compound; case; functional; quadrupole coupling eQVzz/h of ²⁷Al [MHz]; field-gradient asymmetry η; net spin on the atom (in its Voronoi cell) [electrons]; net s spin on the atom (in its PAW sphere) [electrons]; net p spin on the atom (in its PAW sphere) [electrons]
2H-aluminum nitride; Zr(Al)-Zr(Al) pair, charge +1, spin 1/2, about Cs symmetry, nucleus: Al with 4 N at 1.88 to 1.89 Å, 3.19 Å from the atom with the most spin, mean of 2 alike; HSE06; 2.52; 0.14; 0.003; 0.001; 0.001